Simulation summary

formula & symmetry & theory & magnetic moment [μ_B/atom] \\
\hline
KCaLu(CN2)F4 & Pnma & r2SCAN & 0.0 \\
Cs$_2$Se$_5$Si$_2$ & C2/c, #15 & r²SCAN+rVV10 & 0.0 \\